Computed values

Compound, Symmetry, System, Theory, Remark, Result
"Cl transfer from adsorbed CpZrCl3 to adsorbed AlCl₂, giving CpZrCl2* + AlCl₃*, on Al-terminated D0₂₃ ZrAl₃(110)", -, -, r²SCAN+rVV10//rev-vdW-DF2, this method puts whole depositions too far uphill, "energy change of the surface reaction, each species adsorbed on its own -0.54 eV"
low quartz (silicon(IV) oxide), -, "Os_Si defect, charge -1, spin 3/2, about C2 symmetry, nucleus: Os with 4 O at 1.93 to 1.94 Å, part of the defect and with the most spin", PBEsol on HSE06 geometries, "transition-metal guests' couplings missed their lab check; the orbital term is left out, and may be large; the isotropic part lacks core polarization", b(¹⁸⁹Os) (with A∥ = a + 2b) -11.1 MHz
monoclinic HfO2, P21/c, "Al on Hf's site next to Sn on Hf's site, charge 0, spin 1/2, about C1 symmetry, nucleus: Hf with 7 O at 2.03 to 2.28 Å, 2.28 Å from the atom with the most spin", DD-PBE0 on HSE06 geometries, "a lower, rearranged state exists; the isotropic part lacks core polarization", ¹⁷⁷Hf Fermi contact hyperfine interaction -15.3 MHz; ¹⁷⁷Hf anisotropic hyperfine parameter b (A∥ = a + 2b) -0.78 MHz
Al(CH3CH(CH2)CH3)3 adsorbed on Al/Ru-terminated RuAl(110), -, -, r²SCAN+rVV10//rev-vdW-DF2, the same calculation in rev-vdW-DF2 missed its lab check on binding energies; the slab's lower magnetic state isn't used, adsorption free energy in the harmonic approximation at 200 °C and 10 Pa -1.57 eV; adsorption free energy in the harmonic approximation at 300 °C and 10 Pa -1.25 eV; adsorption free energy in the harmonic approximation at 400 °C and 10 Pa -0.92 eV